Simulation summary

1. InGa5N6 (space group P3m1), (0001) biaxial strain, ε = +0.5%: r2SCAN average volume per atom 12.1 Å3/atom
2. Fe4MnV (space group P-6m2): MACE-MPA-0 (machine-learned potential) (remark: without LO-TO splitting) highest optical phonon frequency at Γ 292 1/cm